Calculated properties

Si(001)–SiO2 interface model 2, Si atom (bonded to 3 O at 1.60 to 1.77 Å and 1 Si at 2.35 Å; 2.5 Å from the defect's centre; 0.6 Å into the amorphous SiO2 from the interface) at a Si dangling bond (backed by three O) (charge +1; 1.5 Å into the amorphous SiO2 from the interface) in a stack by PBEsol ΔSCF on HSE06 geometries (remark: atoms' shifts narrowly missed their lab check; one small model of the interface; the frozen core made Si's shifts 12% too large in test molecules) → XPS binding-energy shift of Si 2p from the same atom's defect-free value 1.14 eV, initial-state Si 2p binding energy shift relative to the same atom in the defect-free structure 1.34 eV, contribution of final-state screening to the silicon 2p XPS shift compared with the same atom without the defect -0.20 eV